First-principles data

Q: What does rev-vdW-DF2 give for (CH3)2NNH2 adsorbed on Ru(0001) precovered with hexafluoroacetylacetonate at 1.3 per nm² (1.59 nm² cell, hfac: hexafluoroacetylacetonate) (remark: this method missed its lab check on clean surfaces; the clean surface's cell may differ in width)?
A: The change in adsorption energy relative to the clean surface (positive = weaker binding) is -0.67 eV.

Q: What does RPBE//rev-vdW-DF2 give for chd adsorbed on Rh(111) precovered with 1.9 acac per nm² (1.57 nm² cell, acac: acetylacetonate, chd: 1,3-cyclohexadiene) (remark: the same calculation in rev-vdW-DF2 missed its lab check on clean surfaces; the clean surface's cell may differ in width)?
A: The change in adsorption energy relative to the clean surface (positive = weaker binding) is 0.67 eV.